Simulation summary

## cubic Be26UTh [F432]
r2SCAN results
magnetization M: 0.09 μB/atom

## Ruddlesden–Popper Nb2SrLi2O7 [I4/mmm]
HSE06 results
magnetization M: 0.00 μB/atom